Calculations on Sr6Cu2In (Immm) with r²SCAN yield a Cu 3d electron count per atom (filled states) of 9.9, a centroid of the occupied Cu 3d PDOS (E_F = 0) of -2.87 eV, an In 5s electron count per atom (filled states) of 1.7, a centroid of the occupied In 5s PDOS (E_F = 0) of -4.93 eV, an In 5p electron count per atom (filled states) of 3.6 and a centroid of the occupied In 5p PDOS (E_F = 0) of -0.84 eV.
Calculations on AsTeSe2 (P1) with r2SCAN+rVV10 yield a C45 of 5.7 GPa, a C46 of 1.7 GPa and a C56 of 1.8 GPa.